Computed values

| crystal | functional | valence offset (film less substrate) [eV] | conduction offset (film less substrate) [eV] |
|---|---|---|---|
| CaSb2O6(10-12) (P-31m)/Rb2S3(010) (Cmc2_1) interface | r2SCAN+rVV10 with HSE06 band edges | -3.43 | -1.02 |
| Pmn21 Cu3AsS4(010) on P63mc ZnS(10-10) [4H polytype] | r2SCAN+rVV10 with HSE06 band edges | 0.96 | -1.51 |